Calculated properties

Formula	Space group	Case	Functional	Remark	Result
Nb2Cr3Co	R-3m, no. 166	Co-site Fe, 1 in every 4 substituted	r2SCAN meta-GGA	doubtful: the cells may be in different spin or electronic states, so their differences needn't come from the stated change	unit cell dimension a 4.811 Å; lattice parameter c 12.24 Å; mean dopant–neighbour distance over the 6 closest atoms 2.476 Å; lattice volume change on a per-atom basis 1.854 %
Li2PdI6	P-31m	-	SCAN	doubtful: it includes the strain energy of another functional's geometry	formation energy from the elements -0.87 eV atom⁻¹
LaIrGa3	I4mm, no. 107	(100) face, thickness t = 4.3 Å	BLYP	doubtful: it includes the strain energy of another functional's geometry	E_surf 0.75 J/m2
BSeS	P-1, no. 2	Se-site As, 1 in every 12 substituted	HSE12s	-	calculated max. energy gap near E_F 1.196 eV; calculated E_LUMO − E_HOMO 1.194 eV; total spin moment per cell 1 μ_B; highest spin moment of any atom 0.223 μ_B
In3GaAs4	P-4m2, no. 115	neutral As self-interstitial, 32 atoms per supercell	r2SCAN+D4	doubtful: the moment doesn't fit the electron count, so bands are partly filled on this k-mesh	total spin moment per cell 0.706 μ_B; highest spin moment of any atom 0.133 μ_B
Ba2RuInO6	Fm-3m	P substituting for O, 1 in 18	DFT (PBEsol)	not the ground state	substitutional energy 5.42 eV
Hf3Zn2	P4/mmm, no. 123	(101) face, thickness t = 6.3 Å	DFT (PBEsol)	-	E_surf 2.05 J/m2
Al2PSb	I-42d	(110) surface, 4.1 Å film	r2SCAN+D3(BJ)	-	IP 5.79 eV
titanium dioxide-II	Pbcn, no. 60	Ti-site Lu, 1 in every 16 substituted	GAM	doubtful: the moment doesn't fit the electron count, so bands are partly filled on this k-mesh	total spin moment per cell 0.766 μ_B; highest spin moment of any atom 0.057 μ_B
LaPt2Ge	Cmcm	(001) surface, 12.5 Å film	SCAN+rVV10	-	calculated energy gap 0.00 eV
MgYTl	P-62m	(10-10) surface, 6.5 Å film	r2SCAN meta-GGA	-	mean nearest-neighbour distance 2.957 Å; film thickness t from the outermost nuclear positions 5.039 Å; shortest nearest-neighbor distance 2.879 Å
Sc4Ge2O	I4/mmm	(100) surface, 6.2 Å film	DFT (PBEsol)	-	work function 3.44 eV
AuRhGeSeS3	C2/m, no. 12	-	MACE-MPA-0 (machine-learned potential)	-	formation energy from the elements -0.27 eV atom⁻¹
In5N3P2	R3m, no. 160	neutral N vacancy (site 1 of 3), 30 atoms per supercell	r2SCAN+SOC	-	density of states within about 0.4 eV of the Fermi energy 0.146 states/eV per atom
Zr2NiS4	Cm	-	DFT (PBEsol)	-	formation energy from the elements -1.46 eV atom⁻¹
Al3C	R-3m, no. 166	-	TASK	-	density of states within about 0.4 eV of the Fermi energy 0.211 states/eV per atom
Zn2SnSiN4	Pmn21	(110) surface, 8.4 Å film	HSE06 hybrid DFT	-	calculated direct band gap 1.920 eV
Ba2CuO3	Immm, no. 71	Cu-site Sc, 1 in every 5 substituted	HSE06 hybrid DFT	doubtful: it includes the strain energy of another functional's geometry	substitutional energy -5.59 eV
LuRhSn	P31m, no. 157	neutral Lu vacancy, 27 atoms per supercell	r2SCAN meta-GGA	-	average outward displacement of the defect's nearest neighbors -0.044 Å; maximum host-atom displacement 0.395 Å
BaBiLiSSe2	Cmcm	-	r2SCAN meta-GGA	-	orientationally averaged effective hole mass (harmonic average) 0.382 m_0
YAlC	Cmcm, no. 63	(110) face, thickness t = 16.2 Å	r2SCAN+SOC	doubtful: it includes the strain energy of another functional's geometry	E_surf 2.17 J/m2
TaW3S2Se6	P-6m2, no. 187	neutral Se on the S site, 48 atoms per supercell	r2SCAN+D3(BJ)	-	average outward displacement of the defect's nearest neighbors 0.034 Å; maximum host-atom displacement 0.036 Å
Pt2S2SeTe	Cm, no. 8	neutral interstitial Cu, 36 atoms per supercell	r2SCAN+rVV10	-	density of states within about 0.4 eV of the Fermi energy 0.267 states/eV per atom
CuPtSb	F-43m, no. 216	(110) face, thickness t = 10.7 Å	PET-OMAD-S (machine-learned potential)	-	E_surf 0.98 J/m2
Cr3Si-type Nb3Rh	-	Rh-site Sn, 1 in every 8 substituted	TM	-	density of states within about 0.4 eV of the Fermi energy 0.922 states/eV per atom
TiMnAl2	P4/mmm, no. 123	-	r2SCAN meta-GGA	-	V/N 15.1 Å³ per atom
Sr2CaSe3	Cmcm	-	MACE-MPA-0 (machine-learned potential)	-	Hill shear modulus 25.14 GPa; VRH Young's modulus 62.59 GPa; highest Gamma-point phonon wavenumber of the calculated cell 208.8 1/cm; excess enthalpy over a mechanical mixture of P63/mmc CaSe and P63/mmc SrSe 8.901 meV atom⁻¹; Poisson's ratio (Hill) 0.245; longitudinal acoustic velocity (polycrystalline average) 4.218 km s⁻¹
ScAsTe	P4/nmm, no. 129	As-site Ge, 1 in every 8 substituted	DFT (PBEsol)	doubtful	substitutional energy 0.34 eV
Hg2Zn3Se4Te	Cm, no. 8	Hg-site Cd (site 2 of 2), 1 in every 6 substituted	HSE06 hybrid DFT	doubtful: it includes the strain energy of another functional's geometry	substitutional energy -0.90 eV
Cu3AsS4	P-43m, no. 215	Cu-site Ti, 1 in every 12 substituted	DFT (PBEsol)	doubtful: the average over energy may be far from the value at the Fermi level itself, and can even change the other way	density of states within about 0.4 eV of the Fermi energy 0.374 states/eV per atom
VPtSe4	-	atomically thin sheet	HSE06 hybrid DFT	doubtful	IP 5.62 eV
NbMo3W2CN5	Pm, no. 6	-	r2SCAN meta-GGA	-	V/N 10.3 Å³ per atom